VFe6Sn (P4/mmm, #123)
functional: r2SCAN + spin-orbit coupling
magnetic anisotropy constant: 0.74 MJ/m³
magnetic anisotropy energy: 0.068 meV per magnetic atom
magnetic anisotropy field: 1.3 T
magnetic hardness parameter: 0.65
bound on the energy product: 433 kJ/m³

V4Fe3Ru2 (P-3m1)
functional: r2SCAN + spin-orbit coupling
magnetic anisotropy constant: -0.18 MJ/m³
magnetic anisotropy energy: -0.026 meV per magnetic atom

ScMn2Ni9 (P4/mmm)
functional: r2SCAN + spin-orbit coupling
magnetic anisotropy constant: -0.18 MJ/m³
magnetic anisotropy energy: -0.016 meV per magnetic atom

LiRuTeO6 (P42nm, #102)
functional: r2SCAN + spin-orbit coupling
magnetic anisotropy constant: -0.96 MJ/m³
magnetic anisotropy energy: -0.57 meV per magnetic atom

Sc2FeRu3 (R-3m, #166)
functional: r2SCAN + spin-orbit coupling
magnetic anisotropy constant: -1.20 MJ/m³
magnetic anisotropy energy: -0.71 meV per magnetic atom

VPd2Pt4 (C2/m, #12)
functional: r2SCAN + spin-orbit coupling
magnetic anisotropy constant: 1.10 MJ/m³
magnetic anisotropy energy: 0.71 meV per magnetic atom

ZnSnVF6 (P-31c, #163)
functional: r2SCAN + spin-orbit coupling
magnetic anisotropy constant: 0.011 MJ/m³

Zr2Co2Zn (Immm, #71)
functional: r2SCAN + spin-orbit coupling
magnetic anisotropy constant: 0.084 MJ/m³
magnetic anisotropy energy: 0.021 meV per magnetic atom

Mg2FeSbO6 (R3, #146)
functional: r2SCAN + spin-orbit coupling
magnetic anisotropy constant: 0.027 MJ/m³
magnetic anisotropy energy: 0.018 meV per magnetic atom

MnNiRhGe (I-4m2, #119)
functional: r2SCAN + spin-orbit coupling
magnetic anisotropy constant: 0.25 MJ/m³
magnetic anisotropy energy: 0.079 meV per magnetic atom
magnetic anisotropy field: 0.63 T
magnetic hardness parameter: 0.56
bound on the energy product: 195 kJ/m³

FePd3Pt2 (P21/m, #11)
functional: r2SCAN + spin-orbit coupling
magnetic anisotropy constant: 1.41 MJ/m³
magnetic anisotropy energy: 0.78 meV per magnetic atom
magnetic anisotropy field: 5.4 T
magnetic hardness parameter: 2.02
bound on the energy product: 87 kJ/m³

Ti5CrCo6 (Cmmm, #65)
functional: r2SCAN + spin-orbit coupling
magnetic anisotropy constant: 0.015 MJ/m³
magnetic anisotropy energy: 0.0021 meV per magnetic atom
magnetic anisotropy field: 0.064 T
magnetic hardness parameter: 0.24
bound on the energy product: 26 kJ/m³